Simulation summary

compound	space group	case	theory	remark	result
NiFe3Ir3	Cmcm	-	DFT (r2SCAN)	not the ground state	calculated band gap 0.00 eV
Zr2HfCN2	I4/mmm	-	DFT (r2SCAN)	-	lattice constant a 3.251 Å; lattice constant c 13.88 Å
Pt2V3Ta3	R32	-	AM05	-	density of states within about 0.4 eV of the Fermi level 1.160 states/eV per atom
ZnNb4Si (101)	P4/mcc	7.8 Å film	hybrid DFT (HSE06)	-	calculated band gap 0.00 eV
Ni2PdPtSi2	P4mm	neutral antisite silicon on the platinum sublattice (Si_Pt), 24-atom cell, from the pure elements	PET-OMat-S (machine-learned potential)	-	formation energy 2.40 eV
Nb2TaGe2	P4/mbm	-	DFT-PBEsol	-	density of states within about 0.4 eV of the Fermi level 0.550 states/eV per atom
ZrS2	R-3m	2D sheet, 2 layers	vdW-DF3-opt1	-	hole mass (harmonic mean over directions) 0.254 m_e
Ni3Mo4	Cmmm	manganese replacing molybdenum (Mn_Mo) (15-fold site), 1 in 16	hybrid DFT (HSE06)	doubtful	substitution energy -2.24 eV
MoPd2Si3	Pmc21	(010) surface, 18.3 Å film	DFT-PBEsol	-	work function 4.17 eV
chalcopyrite AlCuSe2	-	ruthenium replacing copper (Ru_Cu), 1 in 8	DFT (r2SCAN)	-	net spin moment of the cell 3 μB; largest spin moment on one atom 2.056 μB
La8AsSe4S3	R-3m	-	DFT (r2SCAN)	-	density of states within about 0.4 eV of the Fermi level 0.502 states/eV per atom
Cs2Al2P2S	C2/m	(010) surface, 4.0 Å film	DFT-PBEsol	-	electron affinity 1.78 eV
Pd5InSe	P4/mmm	S substituting for Se, 1 in 4	DFT (r2SCAN)	-	lattice constant a 4.038 Å; lattice constant c 7.023 Å; mean distance from the doped site to its 8 nearest neighbours 2.495 Å; change in volume per atom -1.100 %
Au3CuNi2Pt6Co4	P1	-	MACE-MPA-0 (machine-learned potential)	-	volume 14.3 Å³ per atom
Hg2Cd4SeSTe4	C222	-	DFT (LDA)	-	bulk modulus 54 GPa
InCu2BaSe4	I-42m	-	DFT-PBEsol	-	volume 24.5 Å³ per atom
Ti6NO	P-31c	-	DFT (r2SCAN)	-	lattice constant a 5.152 Å; lattice constant c 9.465 Å; density 4.842 g/cm³; mean distance to the nearest neighbour 2.091 Å; shortest distance between two atoms 2.089 Å
Sn2AuPd3Sb6	R-3	neutral antisite palladium on the tin sublattice (Pd_Sn), 24-atom cell	hybrid DFT (HSE06)	-	density of states within about 0.4 eV of the Fermi level 0.309 states/eV per atom
Ga5N2P2Sb	R3m	-	DFT (r2SCAN)	-	volume 18.0 Å³ per atom
Ni4La2GeP3	Cmm2	arsenic replacing phosphorus (As_P) (site 3 of 3), 1 in 9	r2SCAN+SOC	-	density of states within about 0.4 eV of the Fermi level 0.496 states/eV per atom
Co7PdSi2Ge2	Pm	neutral cobalt monovacancy (V_Co) (site 7 of 7), 24-atom cell, from the pure elements	PET-OMat-S (machine-learned potential)	-	formation energy 1.47 eV
GaAlIn2NAs3	Aem2	-	hybrid DFT (HSE06)	-	density of states within about 0.4 eV of the Fermi level 0.029 states/eV per atom
ZnLiNaSe2 (010)	C2/m	8.1 Å film	hybrid DFT (HSE06)	-	electron affinity 2.71 eV
FeCr4Nb5 (110)	P4/mmm	6.5 Å film	PET-OMat-S (machine-learned potential)	-	surface energy 2.40 J/m²